formula, space group, case, functional, remark, electronic DOS in a window of about ±0.2 eV centered on the Fermi energy [states/eV per atom], spin polarization near the Fermi level [%], highest spin magnetic moment among all atomic sites [μ_B], spin-orbit-induced magnetic anisotropy energy (positive for an easy axis) [meV/atom], magnetocrystalline anisotropy constant K (K > 0 for an easy axis) [MJ/m³], m_L (most magnetic element) [μ_B]
Co4Fe3Ni, P-4m2, at 3 GPa, LDA, doubtful, 1.639, 8.30, 1.633, -0.013, -0.207, 0.048